Q: What does RPBE ΔSCF on r2SCAN+rVV10 geometries give for a surface Cu atom (bonded to 9 Cu, and to Cl and Si of the adsorbate; 0.1 Å above the adsorbate-free surface's top heavy atom) beside reacted SiMe2Cl2 (split into C2H6ClSi (on Cu) and Cl (on Cu)) on adsorbate-free Cu (111) facet (areal coverage of 1.14 per square nanometer) (remark: its lab check passed, but had no case like this; other products may be lower)?
A: The Cu 2p3/2 core-electron binding energy (CEBE) from E_F on a scale anchored to one measured line is 932.66 eV and the Cu 2p3/2 BE shift from the substrate signal is -0.15 eV.